1. anatase TiO$_2$ co-doped with 1 Bi and 1 Ta on Ti sites per 16 formula units, lowest arrangement found, stress-free: DFT (PBEsol) (remark: the same calculation in r2SCAN+rVV10 missed its lab check; the rutile cell can't hold a distortion that may lower it; these methods wrongly put other TiO2 phases below rutile) energy relative to rutile -41.0 meV per formula unit
2. TiO$_2$:Y,Cl (α-PbO$_2$ structure, 1 Y_Ti and 1 Cl_O per cell of 16 f.u.), lowest arrangement found, stress-free: HSE06 on r2SCAN+rVV10 geometries (remark: the same calculation in r2SCAN+rVV10 missed its lab check; the rutile cell can't hold a distortion that may lower it; the α-PbO2-type cell is partly reconstructed; these methods wrongly put other TiO2 phases below rutile; the α-PbO2-type cell's phonons weren't tested) energy relative to rutile 2.2 meV per formula unit
3. strontium-doped TiO$_2$ anatase (1 Sr in place of titanium and 1 vacant oxygen site in 12 formula units), lowest arrangement found, stress-free: DFT (PBEsol) (remark: the same calculation in r2SCAN+rVV10 missed its lab check; the rutile cell is probably only metastable; the rutile cell is partly reconstructed; the rutile cell can't hold a distortion that may lower it; the anatase cell is partly reconstructed; these methods wrongly put other TiO2 phases below rutile) energy relative to rutile -52.6 meV per formula unit
4. α-PbO2-type TiO2 with 3 Ta for Ti and 1 Li for Ti in 16 formula units, lowest arrangement found, stress-free: DFT (PBEsol) (remark: the same calculation in r2SCAN+rVV10 missed its lab check; the rutile cell can't hold a distortion that may lower it; these methods wrongly put other TiO2 phases below rutile; the α-PbO2-type cell's phonons weren't tested) energy relative to rutile -13.7 meV per formula unit
5. α-PbO$_2$ form of TiO$_2$ co-doped on the Ti sublattice with 1 Sc and 1 Sb per 16 formula units, lowest arrangement found, stress-free: DFT-LDA (remark: the same calculation in r2SCAN+rVV10 missed its lab check; these methods wrongly put other TiO2 phases below rutile; the α-PbO2-type cell's phonons weren't tested) energy relative to rutile -29.9 meV per formula unit
6. indium-doped TiO$_2$ anatase (2 In in place of titanium and 1 vacant oxygen site in 24 formula units), lowest arrangement found, stress-free: r2SCAN+rVV10 (remark: this method missed its lab check; the rutile cell can't hold a distortion that may lower it; these methods wrongly put other TiO2 phases below rutile) energy relative to rutile 11.5 meV per formula unit
7. anatase TiO$_2$ co-doped with 1 Er and 1 Ta on Ti sites per 16 formula units, lowest arrangement found, stress-free: HSE06 on r2SCAN+rVV10 geometries (remark: the same calculation in r2SCAN+rVV10 missed its lab check; the rutile cell can't hold a distortion that may lower it; the frozen 4f shell biases this method; these methods wrongly put other TiO2 phases below rutile) energy relative to rutile -85.4 meV per formula unit
8. anatase TiO$_2$ co-doped with 2 Y and 1 Mo on Ti sites per 16 formula units, lowest arrangement found, stress-free: r2SCAN+rVV10 (remark: this method missed its lab check; the rutile cell is partly reconstructed; the rutile cell can't hold a distortion that may lower it; these methods wrongly put other TiO2 phases below rutile) energy relative to rutile 11.8 meV per formula unit
9. anatase polymorph of TiO$_2$ doped substitutionally with 1 B (for Ti) and interstitially with 1 H per 16 formula units, lowest arrangement found, stress-free: DFT (PBEsol) (remark: the same calculation in r2SCAN+rVV10 missed its lab check; the rutile cell can't hold a distortion that may lower it; these methods wrongly put other TiO2 phases below rutile) energy relative to rutile -36.9 meV per formula unit
10. vanadium- and nitrogen-doped TiO$_2$ anatase (1 V in place of titanium and 1 N in place of oxygen in 16 formula units), lowest arrangement found, stress-free: DFT-LDA (remark: the same calculation in r2SCAN+rVV10 missed its lab check; these methods wrongly put other TiO2 phases below rutile) energy relative to rutile -29.3 meV per formula unit